First-principles data

crystal & symmetry & system & method & remark & surface energy [J/m²] \\
\hline
ZrTaIr2GeSb & P-4m2 & (102) surface & DFT (r2SCAN) & may be polar & 2.14 \\
CeMgZr3N6 & R3m & (10-10) surface & DFT (r2SCAN) & may be polar & 1.70 \\
Ti$_6$Hf$_2$ScN$_9$ & R$\bar{3}$m & (01$\bar{1}$8) face & DFT (r2SCAN) & - & 1.96 \\
Al$_9$InMg$_5$Te$_{20}$ & P1 & (111) face & r2SCAN+rVV10 & - & 0.55 \\